Crystal, Symmetry, Case, Functional, Remark, Result, experimental value
HfNbCN, P4/mmm, biaxially strained by +1.5% in the ordered crystal's own (001) plane, AM05, -, density of states within about 0.4 eV of the Fermi level 0.357 states/eV per atom, -
(110) B3 aluminum arsenide surface, -, thickness t = 6.0 Å, PBEsol, -, ionization energy 5.38 eV, AlAs (F-43m): ionisation energy = 6 eV
(110) MgHfN2 surface, I-42d, thickness t = 5.1 Å, PBE, -, electron affinity 2.69 eV, -
α-NiS, P63/mmc, "(10-10) surface, 6.0 Å film", LDA, -, surface energy 0.80 J/m2, -
BP (boron phosphide), P6_3/mmc, -, HSE06, -, calculated band gap 0.36 eV, BP (F-43m): band gap = 2.0 eV (298 K)
(100) CsCNO surface, Pnma, thickness t = 11.7 Å, HSE06@PBE, -, calculated band gap 5.66 eV, -
Co2GeSi, P21, "neutral N interstitial, 32-atom cell, from the pure elements", PBE, doubtful: it includes the strain energy of another functional's geometry, defect formation energy 2.82 eV, -
(10-10) hcp scandium surface, -, thickness t = 5.7 Å, PBE, -, work function 3.46 eV, "Sc (hcp, P63/mmc): work function = 3.5 eV"
(111) Cu3Au-type TiZn3 surface, -, thickness t = 13.4 Å, PBEsol, -, surface energy 1.62 J/m2, -
(111) body-centered cubic molybdenum surface, -, thickness t = 4.5 Å, LDA, doubtful: it includes the strain energy of another functional's geometry, surface energy 3.43 J/m2, "Mo (bcc, Im-3m): mean surface energy = 2.2 J/m²"
9R-ZnS, R3m, "(11-20) surface, 7.5 Å film", HSE06+D3(BJ), -, electron affinity 2.82 eV, "ZnS (cubic, F-43m): electron affinity = 3.9 eV (298 K)"
GaBSb2, R3m, -, MS2, -, density of states within about 0.2 eV of the Fermi level 0.037 states/eV per atom, -
Hf3VSe8, C2/m, "two-dimensional (2D) nanosheet, 2-layer-thick film", PBE+D3(BJ), doubtful, work function 5.25 eV, -
(010) Cu2InAlO4 surface, C2/m, thickness t = 6.0 Å, LDA, -, ionization energy 4.99 eV, -
Ba2SrCaTi4O12, I4/mmm, -, PBE, -, calculated band gap 1.86 eV, -
(11-20) Pb2STe surface, R-3m, thickness t = 6.5 Å, SevenNet-l3i5 (machine-learned potential), -, surface energy 0.43 J/m2, -
GeSi3, P-6m2, "P substituting for Si (site 1 of 3), 1 in 24", GFN1-xTB (tight binding), -, calculated gap between filled and empty levels 0.000 eV, -
Y2AlSnSi2, P-1, -, AM05, -, density of states within about 0.4 eV of the Fermi level 0.403 states/eV per atom, -
Ga2SeS, -, "point defect V_Ga (q = 0) (next to 1 Ga and 3 Se) in a sheet, 36-atom supercell", PBEsol, -, height between the outermost atoms 4.955 Å; mean outward shift of the defect site's first shell of neighbours -0.330 Å; largest shift of a host atom 1.416 Å, -
BiSbSeTe2, P2_1/m, "two-dimensional (2D) nanosheet, layer count 1", PBE+D3, doubtful: it includes the strain energy of another functional's geometry, energy of formation -0.18 eV/atom, -
NaBiS2 (sodium bismuth sulfide), R-3m, "(11-20) facet, thickness t = 8.0 Å", PBE, doubtful: it includes the strain energy of another functional's geometry, surface energy 0.36 J/m2, -
CaMg2I6, C2/m, "two-dimensional (2D) nanosheet, 2-layer-thick film", PBE+D3(BJ), -, electron affinity 2.78 eV, -
InGa2AlAs2N2, Cm, -, r2SCAN, -, density 5.460 g/cm³; mean distance to the nearest neighbour 2.110 Å; lattice constant a 13.43 Å; lattice constant b 3.692 Å; lattice constant c 6.334 Å; β of the conventional cell 117.2 °, -
(001) rock-salt lead selenide surface, Fm-3m, thickness t = 9.3 Å, PBE, -, surface energy 0.22 J/m2, -
AlBN2, P3m1, "point defect Al_B (q = 0), 36-atom supercell at -1% (0001) epitaxial strain", PBEsol, doubtful, calculated widest gap near the Fermi level 3.950 eV, -
Sn4S7O, P1, -, PBE, -, energy of mixing from SnO2 and SnS2 in the Pbcn structure 61.10 meV/atom, -
AuSn2Sb2, P-1, "neutral Au interstitial, 30-atom cell, from the pure elements", r2SCAN+D3(BJ), doubtful: it includes the strain energy of another functional's geometry, defect formation energy 0.75 eV, -
In4AsP3, P-43m, -, MACE-MPA-0 (machine-learned potential), -, transverse speed of sound in a polycrystal 2.353 km/s; elastic Debye temperature 260.3 K, -
MgGeO3 (magnesium metagermanate), C2/m, -, SevenNet-l3i5+D3(BJ) (machine-learned potential), -, lowest optical phonon at the zone centre (negative if imaginary) 132.6 cm⁻¹, -
CaPd2As2, I4/mmm, -, r2SCAN, -, density of states within about 0.2 eV of the Fermi level 0.364 states/eV per atom, -
Na6Cl5Br, P2/m, -, RPBE, -, calculated widest gap near the Fermi level 5.130 eV; calculated gap between filled and empty levels 5.130 eV, -
RuRhAl2, P4/mmm, -, LDA, doubtful: it includes the strain energy of another functional's geometry, energy of mixing from RhAl and RuAl in the Pm-3m structure -41.84 meV/atom, -